Simulation summary

V_O in low-density a-InGaZnO4 (4.75 g/cm³), 168-atom cell, configuration 8, Fermi energy at the conduction band edge, ½O2 reference
functional: DFT (r2SCAN)
remark: a learned potential made the glass; not checked against measurements; corrected for the glass's own relaxation; a lower path may be missing
ΔE_f(min) + ΔE_m(long-range) for charge state +2: 4.00 eV